DFT results

With LDA, we obtain for Sr2Zn3O5 [Immm] a mean electron effective mass of 0.28 electron masses. With GGA-PBEsol, we obtain for the (110) facet of SnIn8 [#139] (13.6 Å thick) (remark: doubtful) a density of states within about 0.2 eV of the Fermi level of 0.447 states/eV per atom.